In the lab, Fe (Im-3m) shows a saturation moment per atom of 2.221 μB (extrapolated to 0 K). According to DFT-PBEsol, bcc Fe has a net magnetic moment μ of 2.11 μB/atom.